Cs₂PbSe₆Sn in P1 by GGA-PBEsol -> calculated electronic band gap 0.35 eV
LiLuSSe in C2/m by PET-OMat-S+D3(BJ) (machine-learned potential) -> ΔEf -1.82 eV atom⁻¹